| compound | space group | theory | lattice constant a [Å] | lattice constant b [Å] | lattice constant c [Å] | density [g/cm³] | mean distance to the nearest neighbour [Å] | shortest distance from Sb to its first shell of neighbours [Å] | expt. |
|---|---|---|---|---|---|---|---|---|---|
| SbNbO4 | Cmc21 | HSE06 hybrid DFT | 3.912 | 14.71 | 5.823 | 5.525 | 1.938 | 1.995 | SbNbO4 (stibiocolumbite, Pna21): density = 5.728 g/cm³ (calculated from X-ray cell) |